Q: What does r2SCAN+D3(BJ) give for an ultrathin sheet of copper oxide (CuO) (lattice parameters set to SnO values)?
A: The density of states N(E) averaged over approximately E_F ± 0.2 eV is 1.137 states/eV per atom.